First-principles data

r2SCAN with HSE06 band edges run on La2(SeO3)3 [Pnma], F on O's site, site 4c at 0.16 0.25 0.07 finished: zero phonon line (electron capture at charge 0) = 2.55 eV, relaxation energy (electron capture at charge 0) = 1.03 eV, mean phonon energy (electron capture at charge 0) = 62 meV, lower bound on the Huang Rhys factor (electron capture at charge 0) = 16.6, classical barrier to nonradiative capture (electron capture at charge 0) = 0.56 eV, emission peak if radiative (electron capture at charge 0) = 1.52 eV
r2SCAN with HSE06 band edges run on Mg2GaPN4 [Pmn21], Li on Mg's site (remark: further charges may be stable) finished: unpaired electrons (charge 0) = 1, unpaired electrons (charge -1) = 0.00
r2SCAN with HSE06 band edges run on Y4Hf3O12 [P-1, triclinic], H interstitial defect, in the growth that favours it most finished: formation energy with Fermi level in mid gap = 1.12 eV
r2SCAN meta-GGA run on (110)-oriented AgAu3Zn2 surface [Cmmm, orthorhombic], terminated by half a layer of Ag over Au finished: tensile surface stress averaged over directions = 1.3 N/m